DFT results

With r²SCAN+rVV10, we obtain for AsH3 adsorbed on hydroxylated monoclinic HfO2(-111), with 2.3 terminal OH, 2.3 bridging OH and 2.3 H2O per nm² (coverage 0.76 per nm², intact) a minimum As-Hf distance between adsorbate As and surface Hf of 3.01 Å and a largest adsorption-induced change in As-H bond length of -0.011 Å.